tetragonal ZnBeTe2 (space group I-42d, #122), at 600 K by r2SCAN+rVV10 -> median mean free path of heat-carrying phonons 84 nm, median group velocity of heat-carrying phonons 2.2 km s⁻¹, median τ of heat-carrying phonons 40 ps
Sr2CaPtO6 (space group P21/c), at 600 K by r²SCAN -> median mean free path of heat-carrying phonons 11 nm, median group velocity of heat-carrying phonons 2.7 km s⁻¹, median τ of heat-carrying phonons 4.0 ps
trigonal Se (space group P3121, #152), at 600 K by r2SCAN+rVV10 -> median mean free path of heat-carrying phonons 5.4 nm, median group velocity of heat-carrying phonons 1.8 km s⁻¹, median τ of heat-carrying phonons 2.9 ps
KNaThF6 (space group P-3), at 300 K by r²SCAN -> median mean free path of heat-carrying phonons 6.9 nm, median group velocity of heat-carrying phonons 1.8 km s⁻¹, median τ of heat-carrying phonons 4.1 ps
trirutile Ta2VO6, at 300 K by r2SCAN+U -> median mean free path of heat-carrying phonons 35 nm, median group velocity of heat-carrying phonons 2.9 km s⁻¹, median τ of heat-carrying phonons 11 ps
orthorhombic CuZrTiO5 (space group P212121, #19), at 300 K by r²SCAN -> median mean free path of heat-carrying phonons 22 nm, median group velocity of heat-carrying phonons 3.3 km s⁻¹, median τ of heat-carrying phonons 6.8 ps
triclinic GaSe2 (space group P1, #1), at 300 K by r2SCAN+rVV10 -> median mean free path of heat-carrying phonons 34 nm, median group velocity of heat-carrying phonons 1.9 km s⁻¹, median τ of heat-carrying phonons 16 ps
spinel Mg2GeO4, at 600 K by r²SCAN -> median mean free path of heat-carrying phonons 39 nm, median group velocity of heat-carrying phonons 4.7 km s⁻¹, median τ of heat-carrying phonons 7.5 ps